First-principles data

When the (110) face of Nb-Ni-Ga compound NbNi6Ga [Pm-3m, no. 221] (spin polarization neglected) is calculated with r²SCAN, the surface energy is 2.6 J/m2.
When the (10-11) surface of TiCo6Ge6 [P6/mmm] is calculated with r²SCAN, the surface energy is 1.5 J/m2.
We ran PBEsol on the (210) surface of KBa7Sc4Nb4O24 [P-43m] and found that its surface energy is 1.2 J/m2.
We ran r²SCAN on the (101) surface of FeNiPt2 [P4/mmm] and found that its surface energy is 2.2 J/m2.
When the (4-3-11) Li2Ga2TiGeO8 surface [R3, no. 146] is calculated with r²SCAN (remark: may be polar), the surface energy is 1.4 J/m2.
When the (0001) face of In2Ti4N3 (indium titanium nitride) [R-3m, no. 166] is calculated with r²SCAN, the surface energy is 0.7 J/m2.
When the (001) surface of Th2NiN [Cmcm] (no spin) is calculated with LDA, the surface energy is 1.3 J/m2.
When the (001) La7BiAuTa7O32 surface [P1, no. 1] is calculated with r²SCAN (remark: may be polar), the surface energy is 1.1 J/m2.
When the (11-2) MgAs2O6 surface [C2/c, no. 15] is calculated with r²SCAN (remark: may be polar), the surface energy is 0.8 J/m2.
When the (112) face of SrMgHf2O6 (strontium magnesium hafnium oxide) [P4_2/nmc, no. 137] is calculated with r²SCAN, the surface energy is 1.7 J/m2.
We ran r²SCAN on the (110) surface of CdAs2 [I4122] and found that its surface energy is 0.6 J/m2.
We ran r²SCAN on the (011) vanadium antimonate surface [C2/c, no. 15] and found that its surface energy is 0.0 J/m2.